DFT results

[DFT (r2SCAN)] PdAl31O48 (space group R3): shear modulus = 127 GPa, Young's modulus = 327 GPa